amorphous Si3N4 with surface densities of 4.3 NH2 and 4.3 NH per nm², reaction C2F3O2* + H* → CF3COOH at a full inhibitor layer of CF3COOH (bound by CF3COOH + NH2* → C2O2F3* + NH3; 3.4 per nm²), lateral cell area: 1.16 nm² by HSE06-D3(BJ)//r²SCAN+rVV10 (remark: r2SCAN+rVV10 missed its lab check on layers' densities and losses; its edge-sharing tetrahedra may be unusually reactive; one patch of a glass that a learned potential made; the slab has a lower form) => reaction energy including product desorption 3.76 eV
clean Cu(111) surface, reaction MoF6 → MoF5* + F*, lateral cell area: 0.88 nm² by r²SCAN+rVV10 (remark: not checked against measurements) => reaction energy to the adsorbed products, relative to the separated reactants -0.86 eV
the reaction H2* → 2 H* on Rh(111) precovered with 3.0 CH2CHCH2 per nm², 1.01 nm² cell by optB88-vdW//rev-vdW-DF2 (remark: not checked against measurements; an adsorbed state may be short-lived; it may split as it lands) => reaction energy for separately adsorbed reactants and products -0.64 eV
*Ta(NH)Br + *H → *Ta(NH) + *HBr step over N-terminated ε-phase TaN(10-11) by r²SCAN+rVV10//rev-vdW-DF2 (remark: this method puts whole depositions too far uphill) => reaction energy for separately adsorbed reactants and products 3.17 eV
H2* → 2 H* step over Ru(0001) with ethylcyclopentadienyl (EtCp) preadsorbed at 1.3 ligands/nm², simulation cell of 1.59 nm² in the surface plane by rev-vdW-DF2 (remark: not checked against measurements; an adsorbed state may be short-lived) => reaction energy for separately adsorbed reactants and products -0.65 eV
reaction cyclo[CH2CHCHCHCHCH]* → C6H6* + H* on Al-terminated RuAl(100) by optB88-vdW//rev-vdW-DF2 (remark: not checked against measurements) => reaction energy for separately adsorbed reactants and products -0.11 eV
the reaction Co(Me-amd)2* → Co(CH3NC(CH2)NCH3)(Me-amd)* + H* on Si-terminated CoSi2(111), Me-amd: N,N'-dimethylacetamidinate by optB88-vdW//rev-vdW-DF2 (remark: this method puts whole depositions too far uphill) => reaction energy for separately adsorbed reactants and products -0.22 eV
SiH3OC(CH3)(CHC(CH3)(O))* → SiH2OC(CH3)(CHC(CH3)(O))* + H* on Ir(211) by rev-vdW-DF2 (remark: not checked against measurements; a lower, chelated state may have been missed; a pose with a barely broken bond is lower) => reaction energy for separately adsorbed reactants and products -1.67 eV
amorphous HfO2 with 6.7×10¹⁴ OH/cm², reaction aniline → aniline* (which only swaps a proton with the surface), lateral cell area: 1.19 nm² by rev-vdW-DF2//r²SCAN+rVV10 (remark: not checked against measurements; one patch of a glass that a learned potential made; other bonds change too; the step only swaps a proton, and leaves the molecule whole) => reaction energy to the adsorbed products, relative to the separated reactants -1.15 eV
SiF4(ads) → SiF3(ads) + F(ads) on Mo(321) at a Si precoverage of 16.2 nm⁻², simulation cell of 1.11 nm² in the surface plane by RPBE//rev-vdW-DF2 (remark: not checked against measurements; the surface itself rearranges) => reaction energy for separately adsorbed reactants and products -0.05 eV
Pt(CO)(ads) → Pt(ads) + CO(ads) on PtSi(011) (Si termination, axis order b < a < c) by rev-vdW-DF2 (remark: this method puts whole depositions too far uphill) => reaction energy for separately adsorbed reactants and products 1.42 eV
C2(ads) → 2 C(ads) on Al3Ta(110) (Al termination) by RPBE//rev-vdW-DF2 (remark: not checked against measurements) => reaction energy for separately adsorbed reactants and products 1.36 eV
cleavage of hydrogen from surface-bound CHNH2, with CHNH and H both staying adsorbed, on C54-TiSi2(111) terminated by silicon by r²SCAN+rVV10//rev-vdW-DF2 (remark: not checked against measurements) => reaction energy for separately adsorbed reactants and products -0.47 eV
Al(CH3)F2* → Al(CH3)F* + F* on Al/Ni-terminated NiAl(110) by RPBE//rev-vdW-DF2 (remark: this method puts whole depositions too far uphill) => reaction energy for separately adsorbed reactants and products 0.63 eV
methylated amorphous SiO2 (a model of SiOCH), with 2.8 Si-CH3 and 1.4 OH per nm², reaction AsH3 → AsH2* + H* (with the H going to the surface's O, opening one of the surface's Si-O bonds), 1.45 nm² cell by HSE06-D3(BJ)//r²SCAN+rVV10 (remark: not checked against measurements; one patch of a glass that a learned potential made; the slab may have a lower form) => reaction energy to the adsorbed products, relative to the separated reactants 1.20 eV
CH3CH(C)NCHCNC* fragmentation step giving CH3CH(C)NCHC* + CN* on an Ni(111) slab by rev-vdW-DF2 (remark: not checked against measurements) => reaction energy for separately adsorbed reactants and products -0.28 eV